First-principles data

With optB88-vdW//r²SCAN+rVV10, we obtain for the reaction HfCp(NMe2)3 → Hf(C5H5)(NMe2)2* + NMe2* (HfCp(NMe2)3 = (cyclopentadienyl)tris(dimethylamido)hafnium) on clean, unfunctionalized surface of amorphous HfO2 (1.19 nm² supercell) (remark: r2SCAN+rVV10 missed its lab check on barriers; one patch of a glass that a learned potential made) a ΔE‡ relative to the separated reactants of -2.69 eV.
With optB88-vdW//r²SCAN+rVV10, we obtain for tricarbonyl(trimethylenemethane)ruthenium adsorbed on a full inhibitor layer of benzaldehyde (bound by benzaldehyde → benzaldehyde*; 2.2 per nm²) on clean TiN(100) (1.78 nm² supercell) (remark: not checked against measurements) an energy change on adsorption of the intact molecule (negative if bound) of -0.60 eV.
With ωB97M-V//r²SCAN+rVV10, we obtain for MoO2Cl2 adsorbed on a full inhibitor layer of benzoic acid (bound by PhCOOH + OH* → C7H5O2* + H2O; 3.4 per nm²) on a-SiO2 slab with 4.1 surface OH per nm² (1.45 nm² supercell) (remark: not checked against measurements; one patch of a glass that a learned potential made; the slab has a lower form) an energy change on adsorption of the intact molecule (negative if bound) of -0.53 eV.
With transition-state theory on r²SCAN+rVV10, we obtain for the reaction Ru(tmm)(CO)3 → Ru(tmm)(CO)3* (between the inhibitors; Ru(tmm)(CO)3 = tricarbonyl(trimethylenemethane)ruthenium) at a full inhibitor layer of FC6H4NH2 (bound by FC6H4NH2 → C6H5NF* + ½ H2; 2.5 per nm²), less one molecule per cell, on pristine Ru(0001) (cell footprint 1.57 nm², gas pressure set to 10 Pa) (remark: not checked against measurements; from a constrained structure, not a true saddle; the top may be a constrained point on the way into the layer; with estimated vibrations) a base-10 logarithm of the per-site net rate in s⁻¹ at 150 °C, assuming no competing reactions of -0.4, a base-10 logarithm of the per-site net rate in s⁻¹ at 250 °C, assuming no competing reactions of -0.6 and a base-10 logarithm of the per-site net rate in s⁻¹ at 350 °C, assuming no competing reactions of -0.8.
With transition-state theory on rev-vdW-DF2//r²SCAN+rVV10, we obtain for the reaction Hf(OiPr)4 → C12H27HfO4* + H* (by C-H scission; Hf(OiPr)4 = tetraisopropoxohafnium) at a full inhibitor layer of butanethiol (bound by BuSH → C4H9S* + ½ H2; 6.1 per nm²), less one molecule per cell, on bare W(110) (1.48 nm² cell, gas at 10 Pa) (remark: not checked against measurements; assumes that the H is carried off; the reference layer relaxed to a lower form; with estimated vibrations) a base-10 logarithm of the per-site net rate in s⁻¹ at 150 °C, assuming no competing reactions of -16.7, a base-10 logarithm of the per-site net rate in s⁻¹ at 250 °C, assuming no competing reactions of -14.7 and a base-10 logarithm of the per-site net rate in s⁻¹ at 350 °C, assuming no competing reactions of -13.4.